According to PBEsol, NaCsH₂O₂ (Pm, #6) has an average Cs-site bond length (15 nearest neighbors) of 3.241 angstrom.